tetragonal Ni3BeH [No. 123] by DFT (r2SCAN) -> calculated density 7.68 g cm⁻³, E_compound − E_competing phases 25 meV atom⁻¹, cohesive energy per atom 4.18 eV per atom, total DOS at the Fermi energy 0.51 per eV per atom
NaAcSb2 [P21/m] by r2SCAN+rVV10 -> calculated density 6.52 g cm⁻³, E_compound − E_competing phases 22 meV atom⁻¹, cohesive energy per atom 3.59 eV per atom, total DOS at the Fermi energy 0.10 per eV per atom
monoclinic BiPO4 [No. 15] by r2SCAN+rVV10 -> calculated density 7.22 g cm⁻³, E_compound − E_competing phases 37 meV atom⁻¹, cohesive energy per atom 5.03 eV per atom [experimental value: BiPO4 (P21/m): density = 6.323 g/cm³]
La2IrGe2 [C2/m] by DFT (r2SCAN) -> calculated density 8.53 g cm⁻³, cohesive energy per atom 5.44 eV per atom, total DOS at the Fermi energy 0.614 per eV per atom
rhombohedral Ca7MgTi8O24 [No. 146] by DFT (r2SCAN) -> calculated density 3.96 g cm⁻³, E_compound − E_competing phases 26 meV atom⁻¹, cohesive energy per atom 6.44 eV per atom
orthorhombic Sr2GeSe4 [No. 40] by r2SCAN+rVV10 -> calculated density 4.66 g cm⁻³, E_compound − E_competing phases -12 meV atom⁻¹, cohesive energy per atom 4.19 eV per atom [experimental value: density = 4.66 g/cm³ (orthorhombic, calculated from lattice parameters)]
orthorhombic LuMn2B6 [No. 71] by DFT (r2SCAN) -> calculated density 7.24 g cm⁻³, cohesive energy per atom 5.88 eV per atom, total DOS at the Fermi energy 0.19 per eV per atom
trigonal LaTh2 [No. 164] by DFT (r2SCAN) -> calculated density 9.97 g cm⁻³, E_compound − E_competing phases 13 meV atom⁻¹, cohesive energy per atom 5.26 eV per atom, total DOS at the Fermi energy 1.32 per eV per atom
Ca2CdSb2 [Cmc21] by r2SCAN+rVV10 -> calculated density 4.95 g cm⁻³, E_compound − E_competing phases -35 meV atom⁻¹, cohesive energy per atom 3.23 eV per atom
orthorhombic Ga2O3 [No. 36] by DFT (r2SCAN) -> calculated density 6.13 g cm⁻³, E_compound − E_competing phases 31 meV atom⁻¹, cohesive energy per atom 4.90 eV per atom [experimental value: Ga2O3 (C2/m): cohesive energy = 4.94 eV per atom (heats of formation); Ga2O3 (alpha, R-3c): density = 6.44 g/cm³]
ThRu2Ge2 [I4/mmm] by DFT (r2SCAN) -> calculated density 10.56 g cm⁻³, E_compound − E_competing phases -66 meV atom⁻¹, cohesive energy per atom 6.00 eV per atom, total DOS at the Fermi energy 0.45 per eV per atom
rhombohedral NaHoS2 [No. 166] by r2SCAN+rVV10 -> calculated density 4.77 g cm⁻³, E_compound − E_competing phases -158 meV atom⁻¹
hexagonal Pd3CdTl2 [No. 191], no spin by DFT (r2SCAN) -> calculated density 10.98 g cm⁻³, cohesive energy per atom 3.19 eV per atom, total DOS at the Fermi energy 0.34 per eV per atom
trigonal Ti(SeO3)2 [No. 143] by r2SCAN+rVV10 -> calculated density 4.21 g cm⁻³, E_compound − E_competing phases 34 meV atom⁻¹, cohesive energy per atom 4.69 eV per atom
orthorhombic PtAlSi [No. 62] by DFT (r2SCAN) -> calculated density 8.51 g cm⁻³, cohesive energy per atom 5.44 eV per atom, total DOS at the Fermi energy 0.293 per eV per atom
tetragonal NaSr3Bi4I2 [No. 139] by rev-vdW-DF2 -> calculated density 6.78 g cm⁻³, E_compound − E_competing phases 58 meV atom⁻¹, total DOS at the Fermi energy 0.26 per eV per atom